crystal	symmetry	functional	atomic volume [A^3/atom]
Pd5Zn	P4/mmm	GGA-PBEsol	14.3